First-principles data

hybrid DFT (HSE06) gives rhombohedral PbB₂ZrO₆ (space group R3̄, no. 148) a computed band-gap energy of 5.45 eV.
DFT (r2SCAN) gives CdSnMg2O4 (space group Pmm2) a computed band-gap energy of 0.39 eV.
GW (G0W0 from PBE) predicts that tetragonal Cl (space group I4/mmm, no. 139) has a computed band-gap energy of 0.00 eV.
In the lab, SnO2 (P42/mnm) shows a band gap of 3.6 eV (bulk). AM05 gives rutile SnO₂ (space group P4₂/mnm, no. 136) a computed band-gap energy of 0.92 eV.
Measurements on unstrained BaSi2 (Pnma) find a band gap of 1.3 eV. hybrid DFT (HSE06) predicts that orthorhombic BaSi₂ (+2.4% (100) biaxial strain) has a computed band-gap energy of 1.33 eV.
hybrid DFT (HSE06) gives monoclinic Mg₂TiGeO₆ (space group C2/m, no. 12) a computed band-gap energy of 3.91 eV.
CAM-B3LYP predicts that monoclinic Na₂ScSbSe₂S₂ (space group P2/m, no. 10) has a computed band-gap energy of 4.29 eV.
rMS-RPBEl gives rhombohedral HgZn₄Se₄Te (space group R3m, no. 160) a computed band-gap energy of 0.00 eV.
In the lab, unstrained Al2Se3 (α) shows a band gap of 3.1 eV. GW (G0W0 from r2SCAN) gives Al2Se3 (space group Pna21) (-1.6% uniaxial strain along [100]) a computed band-gap energy of 2.10 eV.
hybrid DFT (HSE06) gives orthorhombic Cu₂ZrTe₃ (space group Imm2, no. 44) (external pressure of 2 GPa) a computed band-gap energy of 1.09 eV.
PBEsol+D3(BJ) gives rhombohedral GaAl₂B₂P₅ (space group R3m, no. 160) a computed band-gap energy of 0.70 eV.
hybrid DFT (HSE06) predicts that orthorhombic AgCuCoSn (space group Pmmm, no. 47) (shear strain of +1.5% between the [010] and [100] directions) has a computed band-gap energy of 0.00 eV.
hybrid DFT (HSE06) gives Sn4S6SeTe (space group R3m) (+3.6% shear strain between [11-20] and [0001]) a computed band-gap energy of 0.96 eV.
r2SCAN+D3(BJ) predicts that C10H6Br2AuI4N2 (space group P-1) has a computed band-gap energy of 0.00 eV.
OFR2 predicts that trigonal YAlSi₂ (space group P3̄m1, no. 164) has a computed band-gap energy of 0.00 eV.
DFT (PBEsol) predicts that MgHg2Zn2Te5 (space group C222) (remark: doubtful: it relaxed to a cell whose proportions differ from the given one's by over 8%) has a computed band-gap energy of 0.35 eV.
MN15-L gives trigonal Ag₈Li (space group P3̄m1, no. 164) a computed band-gap energy of 0.00 eV.
HSE06+D3 predicts that CFN (space group I4mm) (at 2 GPa) has a computed band-gap energy of 7.62 eV.
WC gives monoclinic Rb₄CuAu₃O₈ (space group Cm, no. 8) (external pressure of 0.5 GPa) a computed band-gap energy of 0.63 eV.
optB86b-vdW gives CoPtNi2Si4 (space group Amm2) (Amm2 order with 60% unlike pairs) a computed band-gap energy of 0.00 eV.
HLE17 predicts that orthorhombic Cs₃VO₄ (space group Imm2, no. 44) has a computed band-gap energy of 4.05 eV.
DFT (r2SCAN) gives Fr3Rb2AgSbP (space group R3m) a computed band-gap energy of 0.99 eV.
HSE06+D3(BJ) gives triclinic C₁₀H₁₂As₂ (space group P1̄, no. 2) a computed band-gap energy of 3.58 eV.
evGW@r2SCAN predicts that tetragonal SnCl₂F (space group I4/mmm, no. 139) has a computed band-gap energy of 3.90 eV.
LDA (VWN) gives elpasolite Cs₂KCrF₆ a computed band-gap energy of 2.05 eV.
hybrid DFT (HSE06) predicts that triclinic GaVO₄ (space group P1, no. 1) has a computed band-gap energy of 3.80 eV.
M06-SX predicts that orthorhombic YBiO₂Se (space group Cmcm, no. 63) (+2.4% (100) biaxial strain) has a computed band-gap energy of 2.38 eV.
DFT (r2SCAN) predicts that orthorhombic Co₂C (space group Pbcn, no. 60) (cell parameters taken from Co₂N) has a computed band-gap energy of 0.00 eV.
TASK predicts that rhombohedral CdCN₂ (space group R3̄m, no. 166) (shear strain of +3.6% between the [112̄0] and [0001] directions) has a computed band-gap energy of 3.42 eV.
HSE03 gives rhombohedral LiRuO₃ (space group R3̄, no. 148) (remark: doubtful: the gap is so narrow that the bands may be crossed or inverted) a computed band-gap energy of 0.10 eV.
PBEsol+DMFT predicts that trigonal WMoAs₂Br₂ (space group P3m1, no. 156) (-2% (0001) biaxial strain) has a computed band-gap energy of 0.56 eV.
r2SCAN-L predicts that IrPdSi (space group P4/nmm) has a computed band-gap energy of 0.00 eV.